{"formula": "NbW₂", "sg": "I4/mmm", "case": "-0.8% (001) biaxial strain", "xc": "DFT-PBE", "strain normal to the (001) plane [%]": 0.659}
{"formula": "MoAg", "sg": "P4/mmm", "case": "-1.2% (001) biaxial strain", "xc": "DFT-PBEsol", "strain normal to the (001) plane [%]": 1.208}
{"formula": "LiZnPS₄", "sg": "I4̄", "case": "-4.5% (001) biaxial strain", "xc": "DFT-PBEsol", "strain normal to the (001) plane [%]": 5.786}
{"formula": "Ba₂Ti₂Fe₂As₄O", "sg": "I4/mmm", "case": "+1.2% (001) biaxial strain", "xc": "DFT-PBE", "remark": "doubtful", "strain normal to the (001) plane [%]": -1.282}
{"formula": "HfZrSi₂O₈", "sg": "I4̄m2", "case": "-3% (001) biaxial strain", "xc": "DFT (LDA)", "strain normal to the (001) plane [%]": 2.196}
{"formula": "Pb₂FeTaO₆", "sg": "P4/mmm", "case": "+2.4% (001) biaxial strain", "xc": "DFT-PBEsol", "remark": "not the ground state", "strain normal to the (001) plane [%]": -2.855}
{"formula": "VTaO4", "sg": "I41md", "case": "-2% biaxial strain in the (001) plane", "xc": "DFT-PBEsol", "strain normal to the (001) plane [%]": 1.808}
{"formula": "TaNbCN", "sg": "P4/mmm", "case": "+1.2% (001) biaxial strain", "xc": "DFT-r2SCAN", "strain normal to the (001) plane [%]": -0.424}
{"formula": "Ba₂MnVSb₄", "sg": "I4̄m2", "case": "-1.5% (001) biaxial strain", "xc": "DFT-PBEsol", "remark": "not the ground state; doubtful", "strain normal to the (001) plane [%]": 2.690}
{"formula": "HfZrN2", "sg": "P4/mmm", "case": "+1.6% biaxial strain in the (001) plane", "xc": "DFT-PBEsol", "strain normal to the (001) plane [%]": -0.684}
{"formula": "SiO₂", "sg": "C222₁", "case": "-2% (001) biaxial strain", "xc": "DFT-r2SCAN", "remark": "doubtful", "strain normal to the (001) plane [%]": 0.072}
{"formula": "chalcopyrite CuGaTe₂", "sg": "I4̄2d", "case": "+0.8% (001) biaxial strain", "xc": "DFT-PBE", "strain normal to the (001) plane [%]": -0.879}